DFT results

When vacancy-compensated Ba-doped Pca2₁ HfO<sub>2</sub>, Ba on 3.12% of cation sites and vacancies on 1.56% of O sites (film orientation (001), biaxial strain -2%, alloy model: one Hf<sub>31</sub>BaO<sub>63</sub> SQS, domain state: single, tensor axes: 1 = long axis, 3 = P direction from the fluorite reference) is calculated with LDA (remark: not checked against measurements), the stiffness tensor element c<sub>11</sub> is 461 GPa, the stiffness tensor element c<sub>22</sub> is 382 GPa, the stiffness tensor element c<sub>33</sub> is 406 GPa, the stiffness tensor element c<sub>23</sub> is 144 GPa, the stiffness tensor element c<sub>13</sub> is 150 GPa and the stiffness tensor element c<sub>12</sub> is 201 GPa. We ran r²SCAN on an O atom (bonded to 3 In and 1 Zn; 3.50 Å from the defect) at interstitial H (charge -1; as a hydroxyl; nearest metals In at 2.6 Å, In at 2.6 Å, In at 2.6 Å, In at 2.7 Å and In at 3.4 Å) in amorphous In-Ga-Zn oxide (In:Ga:Zn = 10:1:1) (remark: not checked against measurements; a learned potential made the glass; it may ionize in a larger cell; metals trap two of the electrons, and in HSE06 such forms are almost never as stable as charge +1; without the cell's charged background, about 0.2 eV higher per unit of positive charge; with the core hole its sign may differ) and found that its O 1s BE shift (initial state only) vs. mean O BE of the defect-free film is -0.17 eV and its initial-state contribution to the O 1s binding energy shift, referenced to the same atom with no defect present is -0.04 eV. We ran r2SCAN (VASP) on Al substituting for In at an intrinsic stacking fault (ISF) on (111) in cubic indium phosphide (InP) in #216 (in the q = 0 charge state) and found that its Q<sub>Bader</sub>(Al), site nearest the fault plane is 2.1 e, its minimum Al–P separation for the site nearest the fault plane is 2.406 Å, its off-center displacement of Al at the site closest to the fault plane is 0.00 Å, its Bader charge of Al far from the fault is 2.1 e, its d<sub>min</sub>(Al–P) far from the fault is 2.404 Å and its off-site shift Δr(Al) at a site remote from the fault is 0.00 Å. We ran PBE0-D3(BJ) on r2SCAN+rVV10 geometries on the reaction P=O + NH3 → P(NH2)-OH of one molecule with one P=O bond in borophosphosilicate glass (Si<sub>28</sub>B<sub>6</sub>P<sub>4</sub>O<sub>75</sub>, B:P:Si = 3:2:14) (at a 1.45 Å bond chosen as representative, where the P under attack has four O neighbors at 1.45, 1.57, 1.57 and 1.60 Å and the O of the double bond is bonded to 1 P) (remark: barely checked against measurements; the glass is a bond-switching model; probably about 0.2 eV too low, to judge by coupled cluster on molecules) and found that its reaction barrier measured from the free molecule and the empty glass is 1.48 eV. We ran PBE0-D3(BJ) on the gas-phase reaction CaCp2 + H2O → CaCp(OH) + CpH (remark: not checked against measurements; the saddle lies below the separated products; the barrier from the reactants' complex may be much higher) and found that its single-step enthalpy of the transition state relative to separated reactants at 298 K is 17.4 kJ mol⁻¹ and its activation entropy at 298 K and 1 bar for a single step, relative to separated reactants is -132 J/(mol K). We ran scalar-relativistic MP2 on the Br–Nb pair (neutral atoms, isolated) (lowest electronic state obtained, classical binary collision, repulsive part of the potential only, energy in the centre-of-mass frame) (remark: not checked against measurements; less sure, as one determinant describes the pair poorly) and found that its diffusion cross section at 100 eV is 4.74 Å², its diffusion cross section at 300 eV is 2.95 Å², its diffusion cross section at 1000 eV is 1.55 Å² and its diffusion cross section at 3000 eV is 0.822 Å². We ran GGA-PBEsol on O migration by the interstitial mechanism in CuAu-I ordered InGaAs2 in P-4m2 (an ordered alloy, path: the lowest for long-range travel within one plane, charge 0) (remark: not checked against measurements) and found that its E<sub>mig</sub> is 1.21 eV. We ran ωB97M-V//ωB97X-D3(BJ) on the gas-phase dissociation InH3(OH2)⁻ (in loosely held pieces) → InH2(OH2)⁻ (as loosely held pieces) + H (remark: not checked against measurements) and found that its dissociation energy (T = 0 K) is 2.10 eV.